Simulation summary

| Crystal | Symmetry | System | Functional | Remark | Result |
|---|---|---|---|---|---|
| ordered Cs₀.₅Rb₀.₅H₂N | Pm | +1.5% equibiaxial strain in (001) | r2SCAN | without LO-TO splitting | highest zone-center phonon frequency 3441 cm-1 |
| WPt₃Cu₂ | P4/mmm | - | rVV10 | - | formation energy -0.19 eV/atom |
| ordered Ba₀.₅Sr₀.₅Cl₂ | R3̄m | - | rev-vdW-DF2 | - | elastic constant C33 47.89 GPa; elastic constant C44 17.21 GPa; Poisson's ratio (Hill average) 0.333; longitudinal speed of sound in a polycrystal 3.957 km/s; transverse speed of sound in a polycrystal 1.978 km/s; elastic Debye temperature 210.3 K |
| Bi₄Se₂S | R3̄m | external pressure of 3 GPa | LDA | - | calculated band gap 0.00 eV |
| BaLaPd2 | P4/mmm | - | PET-MAD-S 1.6 (machine-learned potential) | - | elastic constant C44 7.53 GPa; Poisson's ratio (Hill average) 0.371; longitudinal speed of sound in a polycrystal 2.948 km/s; transverse speed of sound in a polycrystal 1.335 km/s; elastic Debye temperature 149.8 K |
| BiNbO₄ | C2/c | -2% equibiaxial strain in (001) | HSE06+BSE | - | refractive index at 589 nm with excitons 2.658 |
| ordered Sn₀.₁₂₅Ge₀.₁₂₅Si₀.₇₅ | P3m1 | - | PBEsol | - | formation energy 0.09 eV/atom |
| MgAg₂SnTe₄ | I4̄ | - | r2SCAN | - | calculated band gap 0.65 eV |